DFT results

Q: What does DFT (r2SCAN) give for the recoil ejection of Cl from the surface of initially bare monoclinic HfO2(-111), then modified (added HCl: 3.1 per nm²) (kick along the outward normal to the Cl atom, which has 1 Cl-Hf bond to the surface and is outermost, 1.31 nm² cell at 0 K)?
A: The length of its Cl-Hf bond to the surface (before the kick) is 2.49 Å, the Bader charge of the kicked Cl (before the kick) is -0.71 e and the mean Bader charge of the Hf bonded to it (before the kick) is 2.62 e.